DFT results

ZrGeTe$_{3}$Se (No. 36), hole carriers by HSE06 + SOC => highest power factor over relaxation time (with a coefficient of at least 100 microvolt per K, 300 K) 2.7 ×10¹⁰ W/(m K² s), highest power factor over relaxation time (with a coefficient of at least 100 microvolt per K, 600 K) 8.9 ×10¹⁰ W/(m K² s)
AgCu2SbS4 (I-42m), holes by HSE06 + SOC => highest power factor over relaxation time (with a coefficient of at least 100 microvolt per K, 300 K) 12 ×10¹⁰ W/(m K² s)
BaCaGaF$_{7}$ (No. 13), electron carriers by r²SCAN + SOC => highest power factor over relaxation time (300 K) 3.2 ×10¹⁰ W/(m K² s), highest power factor over relaxation time (600 K) 8.5 ×10¹⁰ W/(m K² s), highest power factor over relaxation time (900 K) 15 ×10¹⁰ W/(m K² s)
KCuThS$_{3}$ (No. 63), hole carriers by HSE06 + SOC => highest power factor over relaxation time (300 K) 14 ×10¹⁰ W/(m K² s), highest power factor over relaxation time (600 K) 30 ×10¹⁰ W/(m K² s), highest power factor over relaxation time (900 K) 36 ×10¹⁰ W/(m K² s)
PdGeS$_{3}$ (No. 12), hole carriers by HSE06 + SOC => highest power factor over relaxation time (300 K) 4.9 ×10¹⁰ W/(m K² s), highest power factor over relaxation time (600 K) 15 ×10¹⁰ W/(m K² s), highest power factor over relaxation time (900 K) 28 ×10¹⁰ W/(m K² s)
ordered GeTe$_{0.8}$Se$_{0.2}$ (No. 12), hole carriers by HSE06 + SOC => highest power factor over relaxation time (900 K) 170 ×10¹⁰ W/(m K² s)
Rb2PtCl6 (Fm-3m), holes by HSE06 + SOC => highest power factor over relaxation time (300 K) 14 ×10¹⁰ W/(m K² s), highest power factor over relaxation time (600 K) 17 ×10¹⁰ W/(m K² s), highest power factor over relaxation time (900 K) 19 ×10¹⁰ W/(m K² s)
ordered W$_{0.75}$Mo$_{0.25}$Te$_{2}$ (No. 187), electron carriers by r²SCAN + SOC (remark: The undoped crystal's own electrons and holes change the coefficient by 10 μV/K or more up to 10¹⁸ per cm³ at 600 K and up to 10¹⁹ at 900 K, and the second set's often at heavier doping and lower temperature too. Those values hang on the gap, and on giving electrons and holes the same relaxation time. r2SCAN usually makes a gap too narrow) => highest power factor over relaxation time (300 K) 14 ×10¹⁰ W/(m K² s), highest power factor over relaxation time (600 K) 39 ×10¹⁰ W/(m K² s), highest power factor over relaxation time (900 K) 57 ×10¹⁰ W/(m K² s)
La$_{5}$B$_{4}$N$_{9}$ (No. 57), hole carriers by r²SCAN + SOC => highest power factor over relaxation time (300 K) 5.2 ×10¹⁰ W/(m K² s)
AlVO$_{4}$ (aluminium vanadate) (No. 2), hole carriers by r²SCAN + SOC (remark: The holes are so heavy that they may hop rather than move in bands, which the calculation assumes) => highest power factor over relaxation time (600 K) 7.2 ×10¹⁰ W/(m K² s), highest power factor over relaxation time (900 K) 7.7 ×10¹⁰ W/(m K² s)
C10H24BrN2NaO5 (C2), electrons by HSE06 + SOC => highest power factor over relaxation time (with a coefficient of at least 100 microvolt per K, 300 K) 4.6 ×10¹⁰ W/(m K² s)
SmIr$_{3}$B$_{2}$ (No. 191), electron carriers by HSE => highest power factor over relaxation time (300 K) 0.88 ×10¹⁰ W/(m K² s), highest power factor over relaxation time (600 K) 3.7 ×10¹⁰ W/(m K² s), highest power factor over relaxation time (900 K) 9.1 ×10¹⁰ W/(m K² s)
Zn3In2S6 (P3m1), holes by r²SCAN + SOC (remark: The undoped crystal's own electrons and holes change the coefficient by 10 μV/K or more up to 10¹⁹ per cm³ at 600 K and up to 10¹⁹ at 900 K, and the second set's often at heavier doping and lower temperature too. Those values, of which some even have their sign reversed, hang on the gap, and on giving electrons and holes the same relaxation time. r2SCAN usually makes a gap too narrow. HSE06 gives these bands a gap of 0.74 eV) => highest power factor over relaxation time (300 K) 6.1 ×10¹⁰ W/(m K² s), highest power factor over relaxation time (600 K) 12 ×10¹⁰ W/(m K² s), highest power factor over relaxation time (900 K) 16 ×10¹⁰ W/(m K² s)
parakeldyshite (Na2ZrSi2O7) (P-1), holes by HSE06 + SOC => highest power factor over relaxation time (900 K) 18 ×10¹⁰ W/(m K² s)
AgCuIn2Se4 (I-42m), holes by HSE06 + SOC => highest power factor over relaxation time (with a coefficient of at least 100 microvolt per K, 300 K) 7.1 ×10¹⁰ W/(m K² s)
W3MoSe6S2 (P3m1), holes by HSE06 + SOC => highest power factor over relaxation time (300 K) 4.9 ×10¹⁰ W/(m K² s), highest power factor over relaxation time (600 K) 11 ×10¹⁰ W/(m K² s), highest power factor over relaxation time (900 K) 20 ×10¹⁰ W/(m K² s)
Bi$_{4}$SiSe$_{7}$ (No. 164), electron carriers by HSE06 + SOC => highest power factor over relaxation time (300 K) 1.9 ×10¹⁰ W/(m K² s), highest power factor over relaxation time (600 K) 5.0 ×10¹⁰ W/(m K² s), highest power factor over relaxation time (900 K) 12 ×10¹⁰ W/(m K² s)
NaC$_{3}$H$_{2}$O$_{3}$N$_{3}$·H$_{2}$O (No. 2), hole carriers by HSE06 + SOC (remark: The holes are so heavy that they may hop rather than move in bands, which the calculation assumes) => highest power factor over relaxation time (300 K) 3.8 ×10¹⁰ W/(m K² s), highest power factor over relaxation time (600 K) 3.4 ×10¹⁰ W/(m K² s), highest power factor over relaxation time (900 K) 2.9 ×10¹⁰ W/(m K² s)
K$_{2}$Cu$_{2}$GeS$_{4}$ (No. 13), electron carriers by r²SCAN + SOC => highest power factor over relaxation time (300 K) 5.4 ×10¹⁰ W/(m K² s), highest power factor over relaxation time (600 K) 9.6 ×10¹⁰ W/(m K² s)
ordered PtTe$_{0.5}$Se$_{1.5}$ (No. 12), electron carriers by HSE06 + SOC => highest power factor over relaxation time (with a coefficient of at least 100 microvolt per K, 600 K) 41 ×10¹⁰ W/(m K² s)
α-magnesium orthogermanate, hole carriers by HSE06 + SOC => highest power factor over relaxation time (900 K) 33 ×10¹⁰ W/(m K² s)
CdAl$_{4}$Sb$_{4}$S (No. 160), electron carriers by HSE06 + SOC => highest power factor over relaxation time (300 K) 2.0 ×10¹⁰ W/(m K² s)
Zn2InGaO5 (P63/mmc), holes by HSE06 + SOC => highest power factor over relaxation time (300 K) 18 ×10¹⁰ W/(m K² s), highest power factor over relaxation time (600 K) 44 ×10¹⁰ W/(m K² s), highest power factor over relaxation time (900 K) 52 ×10¹⁰ W/(m K² s)
Ca4Nb2O9 (P21/c), electrons by r²SCAN + SOC => highest power factor over relaxation time (300 K) 12 ×10¹⁰ W/(m K² s), highest power factor over relaxation time (600 K) 20 ×10¹⁰ W/(m K² s), highest power factor over relaxation time (900 K) 22 ×10¹⁰ W/(m K² s)